crystal; symmetry; system; functional; remark; result
deformation-type (intrinsic) stacking fault on (111) in a random fcc Ag0.75Mg0.25 alloy; -; without segregation; RPBE on r2SCAN geometries; the same calculation in r2SCAN missed its lab check; SFE 4.9 mJ/m²
I2 stacking fault on (0001) in a random wurtzite Ga0.5In0.5N alloy; -; without segregation; r2SCAN meta-GGA; "this method missed its lab check; probably too high, by a chance of its cells"; SFE 79.2 mJ/m²
Mo; Im-3m; coherent twin boundary on (112); r2SCAN meta-GGA; not checked against measurements; fault energy per unit area 637 mJ/m²
Si; Fd-3m; intrinsic stacking fault on (111), under 3% tensile strain along the plane's normal, counting the work against that constant stress; LDA on r2SCAN geometries; not checked against measurements; fault energy per unit area 18.8 mJ/m²
Ni3 Si1; Pm-3m; superlattice extrinsic stacking fault (SESF) on (111), with a shift of 1/3[-1-12] on each of two neighbouring planes; LDA on r2SCAN geometries; the same calculation in r2SCAN missed its lab check; fault energy per unit area 454 mJ/m²
Cu; Fm-3m; inclusion of four hexagonally stacked layers on (111), both faces together; r2SCAN meta-GGA; not checked against measurements; "fault energy per unit area 106 mJ/m²; unrelaxed fault energy 106 mJ/m²"
ZnO; P63mc; inversion domain boundary of the type IDB* on (10-10), under 2% compressive biaxial strain in the plane; HSE06 on r2SCAN geometries; not checked against measurements; fault energy per unit area 185 mJ/m²
C1 Si1; P63mc; single Shockley stacking fault (1SSF) (1,3) on the (0001) plane, 4H polytype, Zhdanov numbers counted towards the Si face; PBEsol on r2SCAN geometries; -; fault energy per unit area 17.7 mJ/m²
In1 N1; P63mc; I2 stacking fault on (0001), under 2% compressive biaxial strain in the plane; r2SCAN meta-GGA; not checked against measurements; fault energy per unit area 65.0 mJ/m²
Cd; P63/mmc; coherent twin boundary with (10-12) as the twin plane, after sliding sideways from the ideal structure; PBEsol on r2SCAN geometries; not checked against measurements; fault energy per unit area 52.2 mJ/m²
Ga1 P1; F-43m; (111) intrinsic stacking fault, with 10×10²⁰ free electrons per cm³; HSE06 on r2SCAN geometries; not checked against measurements; fault energy per unit area 32.7 mJ/m²
Zr; P63/mmc; growth-type intrinsic stacking fault (I1) on (0001), under 2% compressive biaxial strain in the plane; PBEsol on r2SCAN geometries; not checked against measurements; fault energy per unit area 147 mJ/m²
S1 Zn1; F-43m; (110) antiphase boundary, after sliding sideways from the ideal structure, under 3% tensile strain along the plane's normal, counting the work against that constant stress; LDA on r2SCAN geometries; not checked against measurements; fault energy per unit area 2348 mJ/m²
AlSb; F-43m; intrinsic stacking fault on (111), under 2% compressive biaxial strain in the plane; r2SCAN meta-GGA; not checked against measurements; fault energy per unit area 18.9 mJ/m²
Be; P63/mmc; I3 (T2) fault on the (0001) plane; RPBE on r2SCAN geometries; not checked against measurements; fault energy per unit area 456 mJ/m²
Hf; P63/mmc; I1 stacking fault on (0001), under 3% compressive strain along the plane's normal, counting the work against that constant stress; RPBE on r2SCAN geometries; not checked against measurements; fault energy per unit area 202 mJ/m²
BN; F-43m; twin lamella three spacings thick on (111), both faces together; HSE06 on r2SCAN geometries; not checked against measurements; fault energy per unit area 190 mJ/m²
Al1 Ni1; Pm-3m; (112) antiphase boundary, with a shift of 1/2[11-1]; LDA on r2SCAN geometries; the same calculation in r2SCAN missed its lab check; fault energy per unit area 846 mJ/m²
Al1 As1; F-43m; coherent twin boundary with (111) as the twin plane, a rotation twin, under 3% compressive strain along the plane's normal, counting the work against that constant stress; HSE06 on r2SCAN geometries; not checked against measurements; fault energy per unit area 15.3 mJ/m²
BP; F-43m; intrinsic stacking fault on (111); LDA on r2SCAN geometries; -; fault energy per unit area 43.3 mJ/m²
Ru; Fm-3m; (111) intrinsic stacking fault, under 3% compressive strain along the plane's normal, counting the work against that constant stress; LDA on r2SCAN geometries; not checked against measurements; fault energy per unit area -810 mJ/m²
As1 In1; F-43m; (110) antiphase boundary, after sliding sideways from the ideal structure, with 2×10²⁰ free electrons per cm³; LDA on r2SCAN geometries; not checked against measurements; fault energy per unit area 368 mJ/m²
Be1 Te1; F-43m; (111) ESF; HSE06 on r2SCAN geometries; not checked against measurements; fault energy per unit area 23.6 mJ/m²
Ga1 Sb1; F-43m; three-layer twin on (111), both faces together; r2SCAN meta-GGA; not checked against measurements; "fault energy per unit area 45.8 mJ/m²; unrelaxed fault energy 47.5 mJ/m²"
Os; P63/mmc; I2 stacking fault on (0001); r2SCAN meta-GGA; not checked against measurements; "fault energy per unit area 810 mJ/m²; unrelaxed fault energy 940 mJ/m²"
(111) intrinsic stacking fault in a zinc-blende Ga0.5Al0.5P random alloy; -; without segregation; r2SCAN meta-GGA; this method missed its lab check; SFE 34.1 mJ/m²
As1 B1; F-43m; coherent twin boundary with (111) as the twin plane, a rotation twin, with 10×10²⁰ free holes per cm³; LDA on r2SCAN geometries; not checked against measurements; fault energy per unit area -1.8 mJ/m²
Al1 N1; P63mc; I2 stacking fault on (0001); r2SCAN with an RPA correction; -; fault energy per unit area 217 mJ/m²
Be1 O1; P63mc; growth-type intrinsic stacking fault (I1) on (0001), under 2% tensile biaxial strain in the plane; HSE06 on r2SCAN geometries; not checked against measurements; fault energy per unit area 56.0 mJ/m²
Ge; Fd-3m; hexagonal stacking inclusion, four layers thick, on (111), both faces together; r2SCAN meta-GGA; not checked against measurements; "fault energy per unit area 161 mJ/m²; unrelaxed fault energy 166 mJ/m²"
N1 Sc1; Fm-3m; (111) coherent twin boundary with a cation twin plane; HSE06 on r2SCAN geometries; not checked against measurements; fault energy per unit area 1009 mJ/m²
In1 P1; F-43m; three-layer twin on (111), both faces together; LDA on r2SCAN geometries; not checked against measurements; fault energy per unit area 21.0 mJ/m²